Computed values

r²SCAN run on ScAgGa2 (Pnma) finished: distance between the nearest silver and gallium atoms = 2.58 Å, shortest Ga–Ga bond length = 2.60 Å, distance between the nearest scandium and gallium atoms = 2.86 Å
r²SCAN run on orthorhombic YSc2Cu (Pnma) finished: distance between the nearest scandium and copper atoms = 2.65 Å, distance between the nearest yttrium and copper atoms = 2.82 Å